| compound | space group | system | theory | hole mass (harmonic mean over directions) [m_e] | median energy of the optical transitions [eV] |
|---|---|---|---|---|---|
| AuAl₃In₂Se₈ | P4̄ | lattice parameters set to AgAl₃In₂Se₈ values | mBJ | 1.161 | 5.863 |